Calculated properties

formula  symmetry  system  theory  electron affinity [eV]
Y4Hf3O12  P-1  (01-1) surface, ending in O over O, O, O and O, from the bulk band edges  DFT (r2SCAN)  1.47